Computed values

Calculations on orthorhombic ordered AlP0.5As0.25Sb0.25 (space group Pmm2) with DFT-PBEsol yield a compression modulus of 73 GPa.

With MACE-MPA-0 (machine-learned potential), we obtain for triclinic HfTi2Si3O12 (space group P1) a compression modulus of 24 GPa.

Calculations on monoclinic selenium (Se) (space group C2) with PET-OMat-S+D3(BJ) (machine-learned potential) yield a compression modulus of 25 GPa. In the lab, Se (phase not stated) shows a bulk modulus of 9.1 GPa (measurement temperature between 1 and 300 K).

With PET-OMat-S (machine-learned potential), we obtain for tetragonal Nb2VCN2 (space group I4/mmm) a compression modulus of 262 GPa.

Calculations on monoclinic ordered ZrMo0.5W1.5N3 (space group Cm) with PET-MAD-S 1.6 (machine-learned potential) yield a compression modulus of 283 GPa.

With DFT (LDA), we obtain for hexagonal Ni2AsI (space group P-6m2) a compression modulus of 107 GPa.

Calculations on cubic LuSc3S4 (space group Pm-3m) with DFT-PBE yield a compression modulus of 100 GPa.

Calculations on SnSi5C6 (space group P3m1) with GFN1-xTB (tight binding) yield a compression modulus of 200 GPa.

With DFT (LDA), we obtain for tetragonal ordered Mg0.25Hg0.25Cd0.5Te (space group I-4) a compression modulus of 46 GPa.

With PET-MAD-S 1.6 (machine-learned potential), we obtain for triclinic ordered ZrSe0.75S1.25 (space group P1) a compression modulus of 81 GPa.

With PBE+D3(BJ), we obtain for tetragonal ordered KAl0.5In0.5Te2 (space group I-42m) a compression modulus of 22 GPa.

Calculations on Na4Fe2ZnCdAs4 (space group I-42m) with MACE-MPA-0 (machine-learned potential) (remark: not the ground state) yield a compression modulus of 32 GPa.